Calculated properties

aqueous [Sn(OH)2(H2O)4]²⁺, octahedral, singlet | ωB97M-V/SMD//B3LYP-D4 with no outer waters | Sn-OH bond order (Wiberg) 0.71 | lowest Sn–OH2 Wiberg bond index 0.34 | largest Sn–O(water) Wiberg bond index 0.36